First-principles data

Compound	Space group	Theory	Remark	Result
RbNaAgF6	C2, no. 5	DFT (r2SCAN)	-	magnetisation μ_0M 0.070 T
Sc6ZnP2S3	C2/m, no. 12	DFT (r2SCAN)	-	absorption cross section per unit volume of a small sphere in water from 400 to 700 nm 23 μm²/μm³; absorption cross section per unit volume of a small sphere in water from 700 to 1350 nm 9.0 μm²/μm³
Ag2CdSnSeS3	Cm, no. 8	r²SCAN+rVV10	-	4d orbital population per Ag atom (occupied states) 9.8; normalized first moment of the occupied Ag 4d projected density of states about the VBM -3.20 eV; 4d orbital population per Cd atom (occupied states) 10; normalized first moment of the occupied Cd 4d projected density of states about the VBM -8.45 eV; 5s orbital population per Sn atom (occupied states) 1.2; normalized first moment of the occupied Sn 5s projected density of states about the VBM -8.82 eV
SrGa3Al	I4mm, no. 107	DFT (r2SCAN)	-	imaginary part of the interband dielectric function at 0.5 eV 41; imaginary part of the interband dielectric function at 0.75 eV 33; imaginary part of the interband dielectric function at 1 eV 21; imaginary part of the interband dielectric function at 1.25 eV 17; imaginary part of the interband dielectric function at 1.5 eV 23; imaginary part of the interband dielectric function at 2 eV 26
Cu4AgSn	F-43m, no. 216	DFT (r2SCAN)	metallic, and in good metals electrons carry most of the heat	electronic contribution to the thermal conductivity at room temperature (Wiedemann–Franz law) 61 W/mK; bulk/shear modulus ratio 3.60; speed of longitudinal sound waves 4.25 km s⁻¹; transverse sound velocity 1.91 km s⁻¹; average sound speed v_avg 2.16 km s⁻¹; characteristic Debye temperature Θ 266 K; κ_min 0.77 W/mK
Rh4Sn3Te	Pm	DFT (r2SCAN)	-	modulus of rigidity 62.2 GPa; Young's modulus (Y) 162 GPa; Poisson's ratio 0.31; crystallographic density D_x 9.96 g cm⁻³; inverse volume compressibility 136 GPa; universal anisotropic index 0.66
C10H9NO	P2_1, no. 4	r²SCAN+rVV10	-	modulus of the nitrogen nuclear quadrupole coupling e²Qq/h 3.83 MHz; highest zero-field quadrupole resonance frequency of the N nuclei 2.92 MHz
Rb3Mg2SnCl9	P-3m1, no. 164	r²SCAN+rVV10	-	m*_DOS (electrons) 0.46 m₀; CB effective density of states at room temperature 7.9e+18 cm⁻³; E_CB2 − E_CB1 0.42 eV; hole effective mass m_h* 2.1 m₀; density-of-states mass m_d* for holes 5.1 m₀; effective DOS N_v (T = 300 K) 2.9e+20 cm⁻³
La2MnCuN	P4/mmm, no. 123	DFT (r2SCAN)	-	average net Bader charge per La atom 1.36 e; average net Bader charge per Mn atom 0.20 e; average net Bader charge per Cu atom -1.18 e; average net Bader charge per N atom -1.74 e
famatinite (Cu3SbS4)	-	DFT (r2SCAN)	-	imaginary part of the interband dielectric function at 0.5 eV 15; imaginary part of the interband dielectric function at 0.75 eV 18; imaginary part of the interband dielectric function at 1 eV 11; imaginary part of the interband dielectric function at 1.25 eV 7.4; imaginary part of the interband dielectric function at 1.5 eV 5.2; imaginary part of the interband dielectric function at 2 eV 5.7
Sr3AgSn3	C2/m, no. 12	DFT (r2SCAN)	-	volume 31.7 Å³/atom
RbSnSbI6	P312, no. 149	r²SCAN+rVV10	-	normalized first moment of the occupied Sb 5s projected density of states about the VBM -8.28 eV; 5p orbital population per Sb atom (occupied states) 2.4; 5p orbital population per I atom (occupied states) 5.3; normalized first moment of the occupied I 5p projected density of states about the VBM -1.75 eV
C7H14ClN10O6Pr	P-1	r²SCAN+rVV10	-	5d orbital population per Pr atom (occupied states) 1.1; normalized first moment of the occupied Pr 5d projected density of states about the VBM -3.78 eV; 2p orbital population per C atom (occupied states) 2.3; normalized first moment of the occupied C 2p projected density of states about the VBM -5.90 eV; 2p orbital population per O atom (occupied states) 4.7; normalized first moment of the occupied O 2p projected density of states about the VBM -3.67 eV
K2MnTiS4	Fddd, no. 70	r²SCAN+rVV10	-	mean K Bader volume 23.1 Å^3; mean Mn Bader volume 13.4 Å^3; mean Ti Bader volume 10.1 Å^3; mean S Bader volume 35.7 Å^3
Sc5RuGa2	Pbam	DFT (r2SCAN)	-	3d orbital population per Sc atom (occupied states) 1.8; mean energy of the filled scandium 3d states measured from the Fermi level -1.60 eV; 4d orbital population per Ru atom (occupied states) 7.6; mean energy of the filled ruthenium 4d states measured from the Fermi level -2.24 eV; 4s orbital population per Ga atom (occupied states) 1.3; mean energy of the filled gallium 4s states measured from the Fermi level -6.43 eV
CaMg14TiO16	Pmmm, no. 47	r²SCAN+U	-	electron mass parallel to the b-axis 0.36 m₀; m_e* along a 0.37 m₀; electron effective mass m_e* along the c direction 0.38 m₀
Mg3Rh2	P4/mbm, no. 127	DFT (r2SCAN)	-	zz component of the Rh electric-field-gradient tensor in its principal axis system 2.61 ×10²¹ V/m²; asymmetry parameter of the electric field gradient at Rh 0.04
Zr4NbRh3	P4/mmm, no. 123	DFT (r2SCAN)	-	real relative permittivity (n² − k²) at 633 nm -6.8; imaginary part of the dielectric constant at a wavelength of 633 nm 21
Zr4Zn	I4/m	DFT (r2SCAN)	-	ħω_p (intraband, unscreened) 3.28 eV; lowest-energy plasmon 15.58 eV; LSPR quality factor −ε′/ε″ (λ = 633 nm) 0.13; solar-weighted absorptance of an optically thick sample 36 %; visible transmittance T_vis at a film thickness of 10 nm 18 %; width of the energy range where the principal components of Re ε differ in sign 0.00 eV
MnHfTe4	P2/m, no. 10	r²SCAN+rVV10	-	mean Mn Bader volume 12.7 Å^3; mean Hf Bader volume 14.7 Å^3; mean Te Bader volume 36.5 Å^3
BaCaPd	Pmma	r²SCAN+rVV10	-	L* value 75; CIELAB a* 0.00; CIELAB b* 3; chroma C* 3
FeInO3	Pnma	r²SCAN+U	-	m_e* 0.32 m₀
Hf2TiIr3	Immm, no. 71	DFT (r2SCAN)	-	5d orbital population per Hf atom (occupied states) 3.0; mean energy of the filled hafnium 5d states measured from the Fermi level -2.86 eV; 3d orbital population per Ti atom (occupied states) 2.8; mean energy of the filled titanium 3d states measured from the Fermi level -3.00 eV; 5d orbital population per Ir atom (occupied states) 8.0; mean energy of the filled iridium 5d states measured from the Fermi level -3.25 eV
CrCo5P	P4/mmm, no. 123	DFT (r2SCAN)	-	absorption cross section per unit volume of a small sphere in water from 400 to 700 nm 11 μm²/μm³; absorption cross section per unit volume of a small sphere in water from 700 to 1350 nm 3.3 μm²/μm³
SrZr(PO4)2	C2/m, no. 12	DFT (r2SCAN)	-	elastic constant C46 -16.7 GPa
Mg2ScWO6	P1, no. 1	r²SCAN+U	-	distance between the nearest tungsten and oxygen atoms 1.86 angstrom; distance between the nearest magnesium and oxygen atoms 2.01 angstrom; distance between the nearest scandium and oxygen atoms 2.02 angstrom
Sc6InGa2	Immm, no. 71	DFT (r2SCAN)	-	B_0 72 GPa
Sc3HfNi4	I4/mmm, no. 139	DFT (r2SCAN)	-	ħω_p (intraband, unscreened) 5.79 eV; minimum unscreened plasma energy over polarizations 5.42 eV; lowest-energy plasmon 13.59 eV; solar-weighted absorptance of an optically thick sample 42 %; visible transmittance T_vis at a film thickness of 10 nm 44 %; width of the energy range where the principal components of Re ε differ in sign 0.00 eV
HfMnSi2	Pbam, no. 55	DFT (r2SCAN)	-	formation energy from the elements -0.61 eV/atom
HfTiPd4Al2	P-6m2, no. 187	DFT (r2SCAN)	-	modulus of the titanium nuclear quadrupole coupling e²Qq/h 29.4 MHz; highest zero-field quadrupole resonance frequency of the Ti nuclei 6.30 MHz; zz component of the Al electric-field-gradient tensor in its principal axis system 4.13 ×10²¹ V/m²; asymmetry parameter of the electric field gradient at Al 0.00; modulus of the aluminum nuclear quadrupole coupling e²Qq/h 14.6 MHz; highest zero-field quadrupole resonance frequency of the Al nuclei 4.39 MHz
MgAlVS4	Imma	DFT (r2SCAN)	-	m_e* 0.81 m₀
C2H6CuISe	P2_1/c, no. 14	r²SCAN+rVV10	-	distance between the nearest carbon and hydrogen atoms 1.09 angstrom; distance between the nearest carbon and selenium atoms 1.95 angstrom; distance between the nearest copper and selenium atoms 2.42 angstrom; distance between the nearest copper and iodine atoms 2.58 angstrom